compound & case & functional & remark & site energy relative to the O-site mean in charge state +1 [eV] \\
\hline
interstitial hydrogen in amorphous tin zinc oxide (Sn:Zn = 1:2) & avg. over O positions bonded to 4 Zn & r²SCAN & a learned potential made the glass; not checked against measurements & -0.18 \\
interstitial H in amorphous In-Hf-Zn-O with an In:Hf:Zn atomic ratio of 3:1:2 & average of (2 In, 1 Hf, 1 Zn)-coordinated O sites & r²SCAN & a learned potential made the glass; not checked against measurements & 0.04 \\